First-principles data

With r2SCAN+U, we obtain for Rb2MnSbF6 (I4/mmm) an energy separation to the next valence band of the same spin of 0.28 eV. Calculations on NaCu3F7 (C2/c, no. 15) with r2SCAN yield an energy separation to the next valence band of the same spin of 0.11 eV. With r2SCAN+U, we obtain for Sr14Fe14O39 (P1) an energy separation to the next valence band of the same spin of 0.22 eV. Calculations on RbKOsCl6 (P312) with r2SCAN+rVV10 yield an energy separation to the next valence band of the same spin of 0.48 eV. Calculations on Y2Tc2O7 (Fd-3m) with r2SCAN yield an energy separation to the next valence band of the same spin of 0.00 eV. With r2SCAN+U, we obtain for Ca4NiCo3Si8O24 (P1, no. 1) an energy separation to the next valence band of the same spin of 0.05 eV. Calculations on NbV2O6 (P1) with r2SCAN+U yield an energy separation to the next valence band of the same spin of 0.00 eV. With r2SCAN, we obtain for Ca2InRuO6 (C2/m, no. 12) an energy separation to the next valence band of the same spin of 0.27 eV. With r2SCAN, we obtain for Li3OsCl8 (C222, no. 21) an energy separation to the next valence band of the same spin of 0.00 eV. With r2SCAN+U, we obtain for NiSO4 (Pmn2_1, no. 31) an energy separation to the next valence band of the same spin of 0.00 eV. Calculations on MnGaCl5 (C2/c, no. 15) with r2SCAN+U+rVV10 yield an energy separation to the next valence band of the same spin of 0.37 eV. Calculations on AgPd(BF4)2 (C2/m, no. 12) with r2SCAN yield an energy separation to the next valence band of the same spin of 0.21 eV and an energy offset to the valence-band maximum of the other spin channel of 0.64 eV. With r2SCAN+U+rVV10, we obtain for Rb3NaCo2Br8 (P-3m1, no. 164) an energy separation to the next valence band of the same spin of 0.00 eV. Calculations on SbP4O12 (P21) with r2SCAN yield an energy separation to the next valence band of the same spin of 1.25 eV. With r2SCAN+U+rVV10, we obtain for LiTl2CrCl6 (P-3m1, no. 164) an energy separation to the next valence band of the same spin of 0.01 eV. With r2SCAN, we obtain for KCrHfS4 (P2/m, no. 10) an energy separation to the next valence band of the same spin of 0.15 eV. With r2SCAN, we obtain for K4YNp3O12 (Im-3m, no. 229) an energy separation to the next valence band of the same spin of 0.47 eV. With r2SCAN+rVV10, we obtain for Tl2PuI2Br4 (Immm) an energy separation to the next valence band of the same spin of 0.02 eV. With r2SCAN+rVV10, we obtain for Tl2InPuBr8 (P2/m) an energy separation to the next valence band of the same spin of 0.05 eV and an energy offset to the valence-band maximum of the other spin channel of 0.79 eV. With r2SCAN+U, we obtain for KFePaO5 (C2/c) an energy separation to the next valence band of the same spin of 0.06 eV. Calculations on YMoO3 (Pnma, no. 62) with r2SCAN+U yield an energy separation to the next valence band of the same spin of 0.00 eV. Calculations on CsOsTeO6 (Imma, no. 74) with r2SCAN yield an energy separation to the next valence band of the same spin of 0.00 eV. With r2SCAN+U, we obtain for AgNiCoF6 (C2/c, no. 15) an energy separation to the next valence band of the same spin of 0.00 eV. With r2SCAN+rVV10, we obtain for Cs2Cu2PaS4 (C2/m, no. 12) an energy separation to the next valence band of the same spin of 1.15 eV.